Simulation summary

We ran HSE06-D3(BJ)//r2SCAN+rVV10 on the reaction GeCl4(g) + H* → GeCl3* + HCl(g) (exchange with a surface group; the two bonds swap partners) at a surface Si atom on hydrogen-covered (110) surface of silicon (simulation cell of area 1.25 nm²) (remark: not checked against measurements) and found that its energy barrier relative to the adsorbed reactants is 2.36 eV, its ΔE$_{TS}$ (vs. separated reactants) is 1.92 eV, its reverse barrier from the adsorbed products is 2.38 eV and its overall E$_{a}$ (max. rise from any state to a later state, incl. desorption) is 2.36 eV.
We ran HSE06 on r2SCAN geometries on an In atom (bonded to 6 O; 3.25 Å from the defect) at an O vacancy (charge +2; the missing O was bonded to 3 Ga; nearest metals Ga at 1.7 Å, Ga at 2.1 Å, Ga at 2.7 Å, Ga at 2.7 Å and In at 3.3 Å) in a-InGaZnO$_{4}$ model prepared by cooling at 3 K/ps (remark: such values missed their lab check, which had only other elements; a learned potential made the glass; includes a lasting rearrangement of the glass) and found that its quadrupole coupling constant C_Q of ¹¹⁵In is -145 MHz.
When the first transition state in the aqueous cleavage of the Si-C bond of Si(OH)3-CH2SiH3 (a cluster model of SiC or SiCO) by F⁻ (no further explicit waters, etchant at 1 mol/L, associative path; at this point: Si-F forms) is calculated with B3LYP-D4/C-PCM, the Si–C distance to the leaving group is 1.860 Å, the unsigned wavenumber of the imaginary mode is 184 cm-1, the forming Si–F bond distance is 2.311 Å and the ∠(forming bond, bond to LG) is 85 deg.
We ran DFT-r2SCAN on wurtzite GaN with Ca on 33.3% of the cation sites and Ta on 16.7% of the cation sites (stress-free, one quasi-random Ga24Ca16Ta8N48 cell) (remark: not checked against measurements) and found that its lattice parameter a is 3.473 Å and its lattice constant c is 5.359 Å.
We ran r2SCAN+rVV10 on a Si dangling bond back-bonded to three N atoms near the interface of Si$_{3}$N$_{4}$ on the polar faces of GaN (1.0 Å into the amorphous Si3N4 from interface 2, the N face, (000-1), of GaN against Si3N4, total charge 0, reaction: Si-H + H2O → Si-OH + H2) (remark: one path at one site in one model; not checked against measurements) and found that its E$_{a}$,fwd is 1.82 eV, its back-reaction barrier, E$_{b}$,rev is 1.49 eV and its energy of the final state relative to the initial state is 0.33 eV.
We ran DFT-PBEsol on wurtzite AlN with 4.17% Ca and 2.08% Ta on the cation sublattice (zero stress, one Al$_{45}$Ca$_{2}$TaN$_{48}$ special quasirandom structure (SQS), single-domain) (remark: the same calculation in r2SCAN+rVV10 missed its lab check) and found that its piezoelectric coefficient d$_{33}$ is 7.7 pm/V, its piezoelectric coefficient d$_{31}$ is -3.1 pm/V, its piezoelectric coefficient d$_{15}$ is -3.4 pm/V and its d$_{33}$,f of a substrate-clamped film along the c axis is 5.41 pm/V.
We ran rev-vdW-DF2//r2SCAN+rVV10 on H$_{2}$O adsorbed on H-terminated 4H-SiC(0001), with one H on each top Si atom (intact molecule, surface coverage 1.02 nm^-2) (remark: not checked against measurements) and found that its binding energy to the surface (negative if bound) is -0.09 eV.
We ran transition-state theory on r2SCAN+rVV10 on the reaction NH2* + HCOOH → O2CH* + NH3 (surface group's replacement) on β-Si$_{3}$N$_{4}$(10$\bar{1}$0) surface with 4.5 NH$_{2}$/nm² and 4.5 NH/nm² (surface supercell of 1.32 nm²) (remark: not checked against measurements; a barrierless path may exist) and found that its log10 of the surface reaction rate constant in s⁻¹, starting from the adsorbed state, at 400 °C is 4.1.